Computed values

compound; space group; case; functional; remark; magnetic moment per atom [μB/atom]
GdCu2Ge2(100); I4/mmm, #139; film thickness 6.0 Å; HSE06; -; 1.5
TiAu3Zn3; R-3; (10-11) surface, 11.0 Å film; PBEsol; -; 0.0
MnZnGa4O8; F-43m, #216; -; BEEF-vdW; -; 0.4
TiGaO3; R3c, #161; -; LDA+SOC; -; 0.2
PtPd3Ni4(100); I4/mmm, #139; film thickness 9.4 Å; PBEsol; -; 0.6
Ba3FeRuO8; R3m, #160; -; PBEsol; -; 0.4
CePt; Cmcm; (110) surface, 3.6 Å film; PBEsol; -; 0.5
PuCu2Si2; I4/mmm; (100) surface, 5.9 Å film; r2SCAN; not the ground state; 1.1